First-principles data

DFT (LDA) gives rhombohedral PbCaLi$_{2}$Cl$_{6}$ (R3) (+3% uniaxial strain parallel to [0001]) a calculated smallest direct gap of 4.157 eV. DFT-PBEsol predicts that Fe4CoPd2Ni (I4/mmm) has a bulk modulus of 207 GPa. DFT-HSE06 gives monoclinic ordered NaSbSe$_{0.5}$S$_{1.5}$ (C2/m) a density of 4.042 g/cm³, a mean distance to the nearest neighbour of 2.696 Å, a lattice constant a of 13.86 Å, a lattice constant b of 8.089 Å, a lattice constant c of 8.228 Å and a β of the conventional cell of 124.2 °. HSE06+D3 predicts that fcc Ar (Fm-3m) (4 GPa) has a mean electron effective mass of 0.48 m_e. In the lab, Ar (solid, Fm-3m) at ambient pressure shows an electron mass of 0.45 m_e (from Wannier series of CH3I impurity, impurity exciton spectra).